DFT results

r²SCAN run on AlAs2Bi2Ga3 in Cmm2 finished: V/N = 27.2 A^3/atom